Calculated properties

PBEsol + Boltzmann transport with a constant relaxation time run on TiBe12 (I4/mmm), r2SCAN structure (remark: the same calculation in r2SCAN missed its lab check on Hall coefficients for a constant mean free path; so anisotropic that a polycrystal's value can lie far from the mean) finished: low-field Hall coefficient R0 for H ∥ a at T = 295 K = 1.95 ×10⁻¹⁰ m³/C, ordinary part of the weak-field Hall coefficient at 295 K for H//c (RH < 0 if electron-like) = 6.17 ×10⁻¹⁰ m³/C, ordinary ⟨RH⟩ (295 K, B → 0, orientation average) = 3.35 ×10⁻¹⁰ m³/C
r2SCAN+rVV10//rev-vdW-DF2 run on Al(N(CH3)2)Cl2* → Al(N(CH3)2)Cl* + Cl* on the Al/Sc-terminated Al3Sc(111) surface (remark: the same calculation in rev-vdW-DF2 missed its lab check) finished: reaction barrier measured from the adsorbed reactant = 0.37 eV, saddle-point energy with respect to the gaseous reactant = -1.76 eV